{"compound": "Ge₃Br₂I₄", "space_group": "P-3m1", "method": "rev-vdW-DF2", "orientationally averaged effective hole mass (harmonic average) [m_e]": 1.412}
{"compound": "AgCu₅I₆", "space_group": "Pm", "system": "under uniaxial strain of +1.5% in the [010] direction, other dimensions fixed", "method": "DFT-PBE", "orientationally averaged effective hole mass (harmonic average) [m_e]": 0.444, "ΔE vs. the undeformed cell [meV atom⁻¹]": 1.057, "σ_uniaxial (tensile > 0) [GPa]": 0.831}